Relaxed structures from a DFT study of the reaction GaCl(g) + NH2* → NH(GaHCl)* (insertion in a surface bond) at a surface Al atom on otherwise H-covered AlN(0001)

They can include metastable forms and reference structures, such as a clean host or a free molecule. Learned potentials proposed many of the starting structures, and made any amorphous part.

A slab (Al48B3ClF9GaH19N49), relaxed in r2SCAN+rVV10 with the first 45 atoms held:
130
Lattice="10.7519 0 0 -5.3759 9.3114 0 0 0 27.5" pbc="T T F"
F 3.006 1.156 6
F 8.248 2.026 6
F -0.502 3.026 6
F -2.37 4.259 6
F 2.872 5.129 6
F 4.874 6.13 6
F 3.006 7.363 6
F -2.504 8.233 6
F -0.502 9.234 6
B 3.584 0 6.457
B -1.792 3.104 6.457
B 3.584 6.208 6.457
H 8.96 0 6.987
H 0.896 1.552 6.987
H 6.272 1.552 6.987
H 3.584 3.104 6.987
H 0.896 4.656 6.987
H 6.272 4.656 6.987
H -1.792 6.208 6.987
H -4.48 7.76 6.987
H 0.896 7.76 6.987
N 3.584 0 7.997
N 8.96 0 7.997
N 0.896 1.552 7.997
N 6.272 1.552 7.997
N -1.792 3.104 7.997
N 3.584 3.104 7.997
N 0.896 4.656 7.997
N 6.272 4.656 7.997
N -1.792 6.208 7.997
N 3.584 6.208 7.997
N -4.48 7.76 7.997
N 0.896 7.76 7.997
Al 1.792 0 8.585
Al 7.168 0 8.585
Al -0.896 1.552 8.585
Al 4.48 1.552 8.585
Al 1.792 3.104 8.585
Al 7.168 3.104 8.585
Al -0.896 4.656 8.585
Al 4.48 4.656 8.585
Al -3.584 6.208 8.585
Al 1.792 6.208 8.585
Al -0.896 7.76 8.585
Al 4.48 7.76 8.585
N 1.783 -0.001 10.467
N 7.171 0.003 10.457
N -0.89 1.545 10.481
N 4.483 1.561 10.465
N 1.791 3.103 10.47
N 7.165 3.106 10.476
N -0.889 4.653 10.475
N 4.48 4.652 10.473
N 1.787 6.207 10.47
N 7.16 6.211 10.457
N -0.895 7.752 10.467
N 4.486 7.765 10.475
Al 3.579 0.004 11.069
Al 0.902 1.543 11.103
Al 6.269 1.551 11.087
Al 3.588 3.104 11.094
Al 8.96 3.097 11.09
Al 0.901 4.661 11.096
Al 6.268 4.659 11.091
Al -1.8 6.201 11.07
Al 3.584 6.212 11.085
Al -4.478 7.766 11.107
Al 0.897 7.763 11.081
Al 3.586 9.307 11.095
N 3.584 0.006 12.948
N -1.812 6.184 12.931
N 0.896 7.776 12.947
N 0.913 1.541 12.988
N 6.267 1.549 12.957
N 3.583 3.104 12.973
N 8.961 3.09 13.01
N 0.905 4.669 12.986
N 6.26 4.662 12.966
N 3.578 6.219 12.985
N -4.469 7.769 12.989
N 3.585 9.303 12.971
Al -0.893 4.677 13.549
Al -0.911 7.743 13.52
Al 7.165 0.007 13.605
Al -0.872 1.509 13.582
Al 4.483 1.543 13.588
Al 1.798 3.099 13.586
Al 7.126 3.101 13.571
Al 4.476 4.66 13.582
Al 7.164 6.207 13.611
Al 1.777 6.253 13.593
Al 4.494 7.769 13.607
Al -3.551 9.304 13.647
N -0.943 7.676 15.347
N 1.859 0.005 15.547
N 7.172 0.027 15.463
N -0.87 1.527 15.487
N 4.489 1.57 15.464
N 1.799 3.124 15.471
N 7.154 3.113 15.46
N -0.878 4.63 15.466
N 4.458 4.669 15.471
N 7.159 6.192 15.473
N 1.754 6.278 15.506
N 4.491 7.766 15.494
Al 8.95 3.075 15.723
Al 3.595 3.096 16.036
Al 0.912 4.683 15.964
Al 3.568 6.237 15.965
Al 6.267 4.669 16.146
Al -1.814 6.196 16.126
Al -1.648 9.249 16.129
Al 0.932 1.547 16.163
Al 6.263 1.53 16.204
Al -4.449 7.753 16.182
Al 0.749 7.903 16.188
Al 3.559 9.297 16.169
H 6.147 4.633 17.735
H 1.139 4.74 17.732
H -1.724 6.06 17.708
H 3.404 6.07 17.747
H 0.946 1.731 17.755
H 6.337 1.803 17.768
H 6.263 7.72 17.768
H 3.533 9.292 17.758
N 3.528 3.233 17.962
H 4.476 3.242 18.347
H 3.048 2.44 18.391
Ga 2.602 4.855 18.507
Cl 2.361 5.17 20.575

A slab (Al48B3ClF9GaH19N49), relaxed in r2SCAN+rVV10 with the first 45 atoms held:
130
Lattice="10.7519 0 0 -5.3759 9.3114 0 0 0 27.5" pbc="T T F"
F 3.006 1.156 6
F 8.248 2.026 6
F -0.502 3.026 6
F -2.37 4.259 6
F 2.872 5.129 6
F 4.874 6.13 6
F 3.006 7.363 6
F -2.504 8.233 6
F -0.502 9.234 6
B 3.584 0 6.457
B -1.792 3.104 6.457
B 3.584 6.208 6.457
H 8.96 0 6.987
H 0.896 1.552 6.987
H 6.272 1.552 6.987
H 3.584 3.104 6.987
H 0.896 4.656 6.987
H 6.272 4.656 6.987
H -1.792 6.208 6.987
H -4.48 7.76 6.987
H 0.896 7.76 6.987
N 3.584 0 7.997
N 8.96 0 7.997
N 0.896 1.552 7.997
N 6.272 1.552 7.997
N -1.792 3.104 7.997
N 3.584 3.104 7.997
N 0.896 4.656 7.997
N 6.272 4.656 7.997
N -1.792 6.208 7.997
N 3.584 6.208 7.997
N -4.48 7.76 7.997
N 0.896 7.76 7.997
Al 1.792 0 8.585
Al 7.168 0 8.585
Al -0.896 1.552 8.585
Al 4.48 1.552 8.585
Al 1.792 3.104 8.585
Al 7.168 3.104 8.585
Al -0.896 4.656 8.585
Al 4.48 4.656 8.585
Al -3.584 6.208 8.585
Al 1.792 6.208 8.585
Al -0.896 7.76 8.585
Al 4.48 7.76 8.585
N 7.169 0.001 10.459
N -0.893 1.547 10.479
N 4.483 1.558 10.467
N 1.793 3.103 10.465
N 7.164 3.105 10.477
N 4.484 4.65 10.471
N -0.894 4.658 10.478
N -3.586 6.21 10.461
N 1.785 6.208 10.472
N -0.894 7.753 10.467
N 4.486 7.766 10.47
N -3.592 9.31 10.467
Al 3.581 0 11.077
Al 0.9 1.544 11.092
Al 6.269 1.55 11.09
Al 3.589 3.102 11.092
Al 8.959 3.101 11.09
Al 0.898 4.657 11.088
Al 6.271 4.66 11.091
Al -1.795 6.212 11.089
Al 3.588 6.211 11.075
Al -4.479 7.763 11.102
Al 0.892 7.764 11.089
Al 3.583 9.307 11.093
N 3.582 -0.001 12.958
N 0.905 1.546 12.969
N 6.269 1.546 12.962
N 3.586 3.101 12.969
N 8.96 3.099 13.011
N 0.901 4.658 12.972
N 6.269 4.663 12.967
N -1.8 6.208 12.962
N 3.588 6.214 12.967
N -4.475 7.761 12.979
N 0.891 7.771 12.96
N 3.581 9.303 12.969
Al 7.164 0.002 13.611
Al 4.48 1.538 13.592
Al 9.876 1.513 13.573
Al 1.798 3.093 13.577
Al 7.127 3.102 13.569
Al -0.89 4.685 13.553
Al 4.481 4.656 13.576
Al -3.584 6.212 13.618
Al 1.789 6.233 13.556
Al -0.902 7.763 13.591
Al 4.491 7.766 13.599
Al -3.571 9.305 13.62
N 1.785 6.224 15.441
N 1.793 0.006 15.494
N 7.163 0.011 15.475
N -0.885 1.534 15.471
N 4.487 1.56 15.464
N 1.801 3.111 15.46
N 7.157 3.113 15.464
N -0.877 4.649 15.473
N 4.472 4.659 15.464
N -3.581 6.202 15.483
N -0.911 7.737 15.452
N 4.476 7.76 15.484
Al 8.955 3.088 15.716
Al 3.597 3.089 16.036
Al 0.919 4.667 15.955
Al 3.577 6.219 15.951
Al 6.274 4.675 16.147
Al 0.91 1.547 16.151
Al 6.266 1.539 16.165
Al -1.804 6.222 16.169
Al -4.468 7.759 16.172
Al 0.858 7.796 16.166
Al -1.77 9.298 16.163
Al 3.56 9.3 16.173
H 0.908 1.741 17.739
H 6.27 1.676 17.75
H 6.159 4.61 17.736
H 1.135 4.743 17.713
H -1.731 6.061 17.748
H 3.397 6.071 17.724
H 8.949 0.026 17.758
H 6.234 7.729 17.758
N 3.522 3.241 17.959
H 4.468 3.253 18.349
H 3.05 2.435 18.375
Ga 2.591 4.864 18.494
Cl 2.342 5.199 20.556

A slab (Al48B3ClF9GaH19N49), relaxed in r2SCAN+rVV10 with the first 45 atoms held:
130
Lattice="10.7519 0 0 -5.3759 9.3114 0 0 0 27.5" pbc="T T F"
F 3.006 1.156 6
F 8.248 2.026 6
F -0.502 3.026 6
F -2.37 4.259 6
F 2.872 5.129 6
F 4.874 6.13 6
F 3.006 7.363 6
F -2.504 8.233 6
F -0.502 9.234 6
B 3.584 0 6.457
B -1.792 3.104 6.457
B 3.584 6.208 6.457
H 8.96 0 6.987
H 0.896 1.552 6.987
H 6.272 1.552 6.987
H 3.584 3.104 6.987
H 0.896 4.656 6.987
H 6.272 4.656 6.987
H -1.792 6.208 6.987
H -4.48 7.76 6.987
H 0.896 7.76 6.987
N 3.584 0 7.997
N 8.96 0 7.997
N 0.896 1.552 7.997
N 6.272 1.552 7.997
N -1.792 3.104 7.997
N 3.584 3.104 7.997
N 0.896 4.656 7.997
N 6.272 4.656 7.997
N -1.792 6.208 7.997
N 3.584 6.208 7.997
N -4.48 7.76 7.997
N 0.896 7.76 7.997
Al 1.792 0 8.585
Al 7.168 0 8.585
Al -0.896 1.552 8.585
Al 4.48 1.552 8.585
Al 1.792 3.104 8.585
Al 7.168 3.104 8.585
Al -0.896 4.656 8.585
Al 4.48 4.656 8.585
Al -3.584 6.208 8.585
Al 1.792 6.208 8.585
Al -0.896 7.76 8.585
Al 4.48 7.76 8.585
N 1.785 -0.001 10.475
N 7.169 0 10.468
N 9.86 1.54 10.482
N 4.482 1.557 10.467
N 1.789 3.101 10.46
N 7.166 3.093 10.473
N 4.484 4.648 10.469
N -0.896 4.659 10.478
N -3.582 6.219 10.456
N 1.781 6.209 10.465
N -0.892 7.762 10.474
N 4.485 7.769 10.466
Al 3.581 0.009 11.092
Al 0.9 1.547 11.1
Al 6.261 1.545 11.099
Al 3.582 3.096 11.086
Al 8.963 3.095 11.084
Al 0.901 4.657 11.085
Al 6.284 4.659 11.061
Al -1.791 6.218 11.084
Al 3.581 6.216 11.062
Al 0.896 7.76 11.099
Al 6.265 7.767 11.107
Al 3.583 9.301 11.106
N 6.306 4.666 12.917
N 3.578 6.212 12.938
N 3.579 0.021 12.988
N 0.905 1.549 12.98
N 6.251 1.544 12.982
N -1.783 3.089 13.001
N 3.574 3.1 12.958
N 0.902 4.656 12.961
N -1.789 6.226 12.959
N 0.898 7.763 12.978
N 6.258 7.763 12.99
N 3.578 9.288 12.992
Al 7.137 3.101 13.542
Al -0.882 4.684 13.536
Al 4.507 4.66 13.484
Al 7.161 0.001 13.624
Al 9.878 1.501 13.576
Al 4.464 1.577 13.643
Al 1.79 3.107 13.606
Al -3.581 6.218 13.587
Al 1.799 6.206 13.582
Al 4.467 7.73 13.644
Al -0.897 7.782 13.58
Al -3.589 9.307 13.629
N 4.584 4.655 15.3
N 7.173 3.093 15.429
N -0.911 4.663 15.433
N 7.142 0.002 15.5
N 9.86 1.512 15.477
N 1.78 3.131 15.487
N -3.555 6.22 15.455
N 1.787 6.191 15.466
N 4.436 7.679 15.546
N -0.902 7.794 15.457
N -3.6 9.309 15.51
N 4.438 1.631 15.565
Al 8.964 3.081 15.683
Al 3.567 0.028 16.096
Al 3.566 3.281 16.069
Al 0.861 4.665 16.128
Al 6.31 4.666 16.051
Al 3.574 6.041 16.059
Al -1.788 6.236 16.054
Al 0.89 7.75 16.065
Al 0.905 1.562 16.172
Al 6.269 1.568 16.181
Al 6.257 7.734 16.179
Al 3.557 9.266 16.188
N 3.409 4.666 17.531
H 6.235 4.625 17.648
H 0.653 4.781 17.724
H -1.613 6.223 17.692
H 0.795 7.565 17.706
H 0.881 1.679 17.756
H 6.366 1.665 17.761
H 6.251 7.645 17.764
H 3.539 9.282 17.775
H 4.287 4.664 18.056
H 2.656 4.66 18.214
Cl -1.715 9.269 18.277
Ga -0.431 6.917 19.07
